The P interstitial in Al3 N4 Y1 [Cm, #8] (ordered alloy) was studied in r2SCAN (remark: the guest may have taken a host atom's site; this charge state isn't settled), where its distance from the P atom to its nearest neighbour, N (charge +5) equals 1.61 Å.
Substitutional P on the N site in ordered Sc0.125Al0.875N [Cm, #8] (ordered-alloy cell, site 2a, Al coordination number 4, mean interatomic distance to these Al atoms 1.94 Å) was studied in r2SCAN, where its distance from the P atom to its nearest neighbour, N (charge +6) equals 1.68 Å, its displacement of the P atom from the lattice site (charge +6) equals 1.60 Å, its distance from the P atom to its nearest neighbour, Al (charge +1) equals 2.25 Å and its displacement of the P atom from the lattice site (charge +1) equals 0.07 Å.
Within HSE06, substitutional P on the In site in indium nitride is found to have a distance from the P atom to its nearest neighbour, N (charge +2) of 1.71 Å and a displacement of the P atom from the lattice site (charge +2) of 0.00 Å.